First-principles data

Li$_{3}$Ga$_{6}$N$_{7}$ in R-3m, No. 166 / HSE06 / formation energy -0.48 eV per atom
wurtzite BAs in P63mc / HSE06 / formation energy -0.10 eV per atom
Pb3TiO5 in P21 / G0W0 from r2SCAN (with r2SCAN's spin-orbit coupling added) / theoretical least direct gap by G0W0 with spin-orbit coupling 4.07 eV / theoretical excess of the least direct gap over the band gap by G0W0 with spin-orbit coupling 0.19 eV
TaGa2Al in I4/mmm, (112) surface / r²SCAN / adsorption energy of whole CH4 in r2SCAN -0.11 eV
NiNbO$_{3}$ in P-1, No. 2 / r2SCAN+rVV10 / bulk modulus 197 GPa
Co$_{5}$Ir$_{2}$Pd$_{8}$ in P-1, No. 2, (212) slab, slab: large / r²SCAN / adsorption energy of H by r2SCAN -0.68 eV / adsorption energy of OH by r2SCAN -0.58 eV / adsorption energy of H less that of OH by r2SCAN -0.10 eV
Cu$_{3}$Sn in P6$_{3}$/mmc, No. 194 / r²SCAN / density 9.14 g/cm³ / energy above competing phases 26 meV/atom / cohesive energy 3.71 eV/atom / states at Fermi level 0.25 per eV per atom; vs measured: Cu3Sn (orthorhombic Cu3Ti type, Pmmn): density 8.9 g/cm³
K$_{2}$NaAu in Cmcm, No. 63 / r2SCAN+rVV10 / volume 39.6 Å³ per atom
TlSbO$_{2}$ in Pbcm, No. 57 / HSE06 / theoretical band gap 3.02 eV
Ni5GeB2 in I4/mcm, (001) surface, slab: large / RPBE / adsorption energy of COOH by RPBE 0.16 eV / adsorption energy of HCOO by RPBE -0.58 eV / adsorption energy of COOH less that of HCOO by RPBE 0.74 eV
CsMg$_{2}$RhSb$_{3}$O$_{11}$(OH) in P-1, No. 2 / HSE06 / theoretical least direct gap 3.09 eV
Co$_{2}$Ni$_{3}$Sb in P6$_{3}$/m, No. 176 / r²SCAN / volume 13.5 Å³ per atom